DFT results

HSE06 on r2SCAN+rVV10 geometries gives Dy-substituted Pbca Hf0.5Zr0.5O2 (antipolar orthorhombic), Dy/(all cations) = 18.8%, compensating O vacancy site fraction = 4.69% (zero external stress, random alloy modelled by one Hf13Zr13Dy6O61 SQS) (remark: not checked against measurements; the antipolar phase is strongly distorted; a more distorted form of the stress-free antipolar phase is lower; 4f levels left out) a theoretical bandgap energy (counting any defect levels) of 5.37 eV.
optB88-vdW on rev-vdW-DF2 geometries gives an ordered monolayer of the aminosilane C8H21NSi (O-H* + R-SiMe2(NMe2) → O-SiMe2R* + HNMe2, R = butyl) on α-quartz SiO2(0001) slab with a geminal hydroxyl coverage of 9.7 OH/nm² (2-molecule cell, 2.44 molecules/nm²) (remark: not checked against measurements) a per-molecule reaction energy ΔE_r (from the uncoated surface and gaseous reactant, ΔE_r < 0 favorable) of -1.06 eV.
r2SCAN-D4//PBE0-D3(BJ) predicts that the gas-phase reaction CoCp(C2H4)2 → Co(C2H4)2 + Cp (remark: not checked against measurements) has a bond dissociation energy at 298 K (as an enthalpy) of 293.8 kJ mol⁻¹.
LAK on r2SCAN geometries predicts that an In atom (neighbours O at 2.06, 2.13, 2.19, 2.26 and 2.34 Å; nearest metal In at 3.04 Å; 2.49 Å from the defect) at an O vacancy (charge +1; the missing O was bonded to 4 In; nearest metals In at 1.9 Å, In at 2.3 Å, In at 2.5 Å, In at 2.7 Å and In at 3.6 Å) in amorphous In-Ga-Zn oxide (In:Ga:Zn = 2:1:1) (remark: not checked against measurements; a learned potential made the glass; the isotropic part lacks core polarization; this form is never the stable one in HSE06) has an A_iso(¹¹⁵In) of 111 MHz, a weakest principal hyperfine coupling to the indium-115 nucleus of 102 MHz, a ¹¹⁵In hyperfine interaction along the principal axis of second-strongest coupling of 103 MHz and a strongest principal hyperfine coupling to the indium-115 nucleus of 127 MHz.
r2SCAN with HSE06 band edges predicts that O-site As in rutile germania (remark: an unsure finite-size correction; the host's gap may be too narrow; this method missed its lab check) has a (3+/5+) transition level above the valence band of 1.83 eV, a (3+/5+) transition level below the conduction band of 1.92 eV, a (+/3+) transition level above the valence band of 2.52 eV and a (+/3+) transition level below the conduction band of 1.23 eV.
transition-state theory on r2SCAN+rVV10 predicts that bis(acetylacetonato)dicarbonylruthenium adsorbed on Cu2O(100) with bridging OH at an areal density of 5.6/nm², standing in for copper's native oxide (A = 1.43 nm² per cell) (remark: not checked against measurements) has an Arrhenius E_des for intact molecular desorption at 250 °C of 1.03 eV, a log10 of the pre-exponential for desorption of the adsorbed molecule without reaction, in s⁻¹, at 250 °C of 19.2, a common logarithm of k_des in s⁻¹ for the molecularly adsorbed species leaving intact at 150 °C of 6.9, a common logarithm of k_des in s⁻¹ for the molecularly adsorbed species leaving intact at 250 °C of 9.2, a common logarithm of k_des in s⁻¹ for the molecularly adsorbed species leaving intact at 350 °C of 10.8 and a common logarithm of k_des in s⁻¹ for the molecularly adsorbed species leaving intact at 450 °C of 12.0.
r2SCAN with HSE06 band edges predicts that B-site Hf in zincblende boron phosphide (F-43m, No. 216) (remark: this method missed its lab check) has a highest thermodynamically stable charge state of 1 e and a lowest value of q among the stable charge states of 0.00 e.
CCSD(T)//PBE0-D3(BJ) gives the gas-phase reaction InMe2(nBu) → InHMe2 + C4H8 (C4H8: 1-butene) (remark: not checked against measurements) a ΔH‡_298K for a single step of 141.7 kJ mol⁻¹.